{"compound": "polar orthorhombic (Pca21) ZrO2 with Ti on 6.25% of the cation sites", "system": "ε = -1% (biaxial), (001) film, Zr30Ti2O64 SQS supercell, uniform P reversal along the tetragonal-mediated path", "method": "HSE06 on r2SCAN+rVV10 geometries", "computed band gap (at the transition state) [eV]": 4.85}
{"compound": "the gas-phase abstraction WF6 + CH3 → WF5 + CH3F", "method": "transition-state theory with Eckart tunneling on PBE0-D3(BJ)//ωB97X-D3(BJ)", "remark": "not checked against measurements; strong spin-orbit coupling is left out", "decadic logarithm of the reaction rate constant in cm³ per molecule per second at 100 °C in the high-pressure limit": -19.2, "decadic logarithm of the reaction rate constant in cm³ per molecule per second at 200 °C in the high-pressure limit": -17.5, "decadic logarithm of the reaction rate constant in cm³ per molecule per second at 300 °C in the high-pressure limit": -16.4, "decadic logarithm of the reaction rate constant in cm³ per molecule per second at 400 °C in the high-pressure limit": -15.6}
{"compound": "bare W(110) surface", "system": "surface W atom (bonded to 10 W, and to C and Mo of the adsorbate; level with the adsorbate-free surface's top heavy atom; one of 2 alike) beside the adsorbed product of the step Mo(CO)6 → Mo(CO)5* + CO*, areal coverage of 0.88 per square nanometer", "method": "RPBE ΔSCF on r2SCAN+rVV10 geometries", "remark": "its lab check passed, but had no case like this; the product may have lower forms", "W 4f7/2 binding energy (referenced to the Fermi level, calibrated to one measured line) [eV]": 31.33, "W 4f7/2 binding energy shift relative to the substrate peak [eV]": -0.06}
{"compound": "SiO2 on a 4H-SiC(11-20) substrate", "system": "C atom (bonded to 1 C at 1.31 Å and 2 Si at 1.83 to 1.84 Å; bonded to the added C; 6.4 Å into the 4H-SiC from the interface) at interstitial C (charge +1; spin moment 1 μB; 7.3 Å into the 4H-SiC from the interface) in a stack", "method": "HSE06 ΔSCF", "remark": "atoms' shifts narrowly missed their lab check; one small model of the interface; the mean of any spin-split line; includes a move of the unpaired electrons, which photoemission may not show", "C 1s chemical shift relative to the same atom in the absence of the defect [eV]": 1.00}